With optB88-vdW, we obtain for Ag2Cu3Zn in P4/mmm a formation enthalpy of 0.0 eV per atom.